Calculated properties

Sb8Se3 (R-3m, rhombohedral) by r2SCAN+rVV10 => total DOS at the Fermi energy calculated with SOC 0.06 per eV per atom
Th2B2C3 (Pnnm) by DFT-r2SCAN => total DOS at the Fermi energy calculated with SOC 0.18 per eV per atom
IrTe2 (C2/m, monoclinic) by DFT-r2SCAN => total DOS at the Fermi energy calculated with SOC 0.18 per eV per atom
ordered Hg0.8Cd0.2Te (P3m1, trigonal) by r2SCAN+rVV10 => total DOS at the Fermi energy calculated with SOC 0.00 per eV per atom
rock-salt CdTe (Fm-3m) by r2SCAN+rVV10 => total DOS at the Fermi energy calculated with SOC 0.44 per eV per atom
BiAsSe (Pnma) by r2SCAN+rVV10 => total DOS at the Fermi energy calculated with SOC 0.03 per eV per atom
L12 LaPb3 (Pm-3m, cubic) by DFT-r2SCAN => total DOS at the Fermi energy calculated with SOC 0.94 per eV per atom
Ba4Bi3O10 (I4/mmm, tetragonal) by DFT-r2SCAN => total DOS at the Fermi energy calculated with SOC 0.15 per eV per atom
CuIn3Sb2Te2 (P-4m2, tetragonal) by r2SCAN+rVV10 => total DOS at the Fermi energy calculated with SOC 0.007 per eV per atom
ordered HgTe0.75S0.25 (P-4m2, tetragonal) by r2SCAN+rVV10 => total DOS at the Fermi energy calculated with SOC 0.00 per eV per atom
BiCu3S4 (I-42m) by DFT-r2SCAN => total DOS at the Fermi energy calculated with SOC 0.56 per eV per atom
Ba4Ir2O9 (P-3m1, trigonal) by DFT-r2SCAN => total DOS at the Fermi energy calculated with SOC 0.21 per eV per atom
Sn3Se4 (C2/m, monoclinic) by r2SCAN+rVV10 => total DOS at the Fermi energy calculated with SOC 0.37 per eV per atom
BiTeSe3 (P21/m, monoclinic) by r2SCAN+rVV10 => total DOS at the Fermi energy calculated with SOC 0.33 per eV per atom
Gd2Ir2O7 (Fd-3m) by DFT-r2SCAN => total DOS at the Fermi energy calculated with SOC 0.37 per eV per atom
Ca5Ir2 (C2/c, monoclinic) by DFT-r2SCAN => total DOS at the Fermi energy calculated with SOC 0.39 per eV per atom, cohesive energy with SOC 3.63 eV/atom